Computed values

## YCu4Be [P-6m2]
r2SCAN meta-GGA results
shear modulus: 46 GPa
Young's modulus: 123 GPa

## Zr2MoO6 [P-1]
r²SCAN+U results
shear modulus: 107 GPa
Young's modulus: 279 GPa

## LaRuSi3 [I4mm]
DFT (PBEsol) results
shear modulus: 67 GPa
Young's modulus: 171 GPa

## Sc2Zr2Co2In5 [P2/m]
r2SCAN meta-GGA results
shear modulus: 49 GPa
Young's modulus: 122 GPa

## Li3MgNi4O8 [R-3m]
r2SCAN meta-GGA results
shear modulus: 84 GPa
Young's modulus: 215 GPa

## LaVGe3 [P63/mmc]
r²SCAN+rVV10 results
shear modulus: 71 GPa
Young's modulus: 170 GPa

## Sn5SbTe4 [R-3m]
r²SCAN+rVV10 results
shear modulus: 25 GPa
Young's modulus: 64 GPa

## Ba2Sc2O5 [Ima2]
r2SCAN meta-GGA results
shear modulus: 51 GPa
Young's modulus: 131 GPa

## bismuth oxide [P-421c]
r2SCAN meta-GGA results
shear modulus: 30 GPa
Young's modulus: 70 GPa
experiment: Bi2O3 (β (tetragonal)): Young's modulus 90 GPa (490 nm film on fused quartz, (021) oriented, nanoindentation)

## V4CrOs [Cmmm]
r2SCAN meta-GGA results
shear modulus: 117 GPa
Young's modulus: 304 GPa

## CuGeAsTe [R3m]
r²SCAN+rVV10 results
shear modulus: 21 GPa
Young's modulus: 57 GPa

## ScHf5N3 [C2/m]
r2SCAN meta-GGA results
shear modulus: 95 GPa
Young's modulus: 244 GPa

## Mg2TeO5 [Cmcm]
r2SCAN meta-GGA results
shear modulus: 67 GPa
Young's modulus: 172 GPa

## inverse perovskite Ba3PbO
r2SCAN meta-GGA results
shear modulus: 27 GPa
Young's modulus: 66 GPa

## Cu13Al3 [P4/mmm]
r2SCAN meta-GGA results
shear modulus: 50 GPa
Young's modulus: 136 GPa

## HfZr5Zn4 [P4/mmm]
r2SCAN meta-GGA results
shear modulus: 50 GPa
Young's modulus: 130 GPa

## Ca2LaAgF8 [P4/mmm]
r2SCAN meta-GGA results
shear modulus: 33 GPa
Young's modulus: 88 GPa

## La5ZnI4 [I4/m]
r²SCAN+rVV10 results
shear modulus: 14 GPa
Young's modulus: 38 GPa

## Y4AgHg3 [I4/mmm]
r²SCAN+rVV10 results
shear modulus: 33 GPa
Young's modulus: 86 GPa

## MgHgSeS [P3m1]
r²SCAN+rVV10 results
shear modulus: 15 GPa
Young's modulus: 41 GPa

## ZrNb2C3 [Immm]
r2SCAN meta-GGA results
shear modulus: 202 GPa
Young's modulus: 489 GPa

## Sc2Fe3Ir [P63/mmc]
r2SCAN meta-GGA results
shear modulus: 74 GPa
Young's modulus: 186 GPa

## Cu2PS4 [I-42m]
r2SCAN meta-GGA results
shear modulus: 17 GPa
Young's modulus: 47 GPa

## Zr5N6 [C2/m]
r2SCAN meta-GGA results
shear modulus: 147 GPa
Young's modulus: 360 GPa